Calculations on an O vacancy plus H close to the interface between amorphous HfO2 and a MoS2 monolayer (1.1 Å into the amorphous HfO2 from interface 1) with TASK (remark: one site in one model; one charge is only metastable; the passivant doesn't stay bonded at the defect; includes a wider rearrangement of the stack; the same calculation in HSE06 missed its lab check) yield a +3/+2 transition energy above the valence-band top of single-layer MoS2 of 5.84 eV, a +3/+1 transition energy above the valence-band top of single-layer MoS2 of 2.30 eV and a +2/+1 transition energy above the valence-band top of single-layer MoS2 of -1.24 eV.
With TASK, we obtain for S_O near the amorphous Al2O3/MoS2 monolayer heterointerface (6.6 Å into the amorphous Al2O3 from interface 1, at a site bonded to 3 Al) (remark: one site in one model; a metastable level in HSE06; includes a wider rearrangement of the stack; the same calculation in HSE06 missed its lab check) a +2/+1 transition energy above the valence-band top of single-layer MoS2 of 1.69 eV.